First-principles data

At the HSE level, a lanthanum–tantalum defect pair (La$_\text{Hf}$–Ta$_\text{Hf}$) in o-hafnium oxide in #29 (charge -1, spin 1/2, about C1 symmetry, nucleus: Hf with 7 O at 2.03 to 2.27 Å, 3.43 Å from the atom with the most spin) (remark: hardly checked against measurements for such a metal; the electron may be partly the host's own; the isotropic part lacks core polarization) shows an isotropic component of the ¹⁷⁷Hf hyperfine tensor of 5.94 MHz and a ¹⁷⁷Hf anisotropic hyperfine parameter b (A∥ = a + 2b) of 0.21 MHz.